amorphous oxide with a metal composition of In:Ga:Zn = 1:1:2, O atom (neighbours Zn at 1.90 Å (which has 4 O), In at 2.10 Å (6 O), In at 2.21 Å (6 O)), defect-free, quenched sample 1, 1 eV broadening, energy scale calibrated to ZnO's measured peak / LAK with a full core hole on r2SCAN geometries (remark: such values missed their lab check; a learned potential made the glass) / onset of the O K-edge absorption (where the cross-section reaches 0.25 Mb): 531.10 eV / centroid of the O K-edge absorption (over 528 to 548 eV): 538.12 eV / peak energy of the O K-edge absorption (1st of 2 peaks): 533.0 eV / peak energy of the O K-edge absorption (2nd of 2 peaks): 537.9 eV
amorphous SiO2 with 4.1 OH per nm², reaction O-H* + HfCl4 → O-HfCl3* + HCl at a full inhibitor layer of trimethoxy(propyl)silane (bound by Si(nPr)(OMe)3 + H* → SiC5H13O2* + CH4O; 2.8 per nm²), less one molecule per cell,, 1.45 nm² cell, gas at 10 Pa / transition-state theory on r2SCAN+rVV10 (remark: not checked against measurements; an unconfirmed saddle; one patch of a glass that a learned potential made; the slab has a lower form; with estimated vibrations) / Arrhenius activation energy of the reaction from the adsorbed state (250 °C): 0.45 eV / log10 of the prefactor of the reaction from the adsorbed state in s⁻¹ (250 °C): 13.1 / log10 of the rate constant of the reaction from the adsorbed state in s⁻¹ (250 °C): 8.8 / log10 of the reverse rate constant in s⁻¹ (250 °C): 10.5 / log10 of the reaction probability per collision (250 °C): 0.0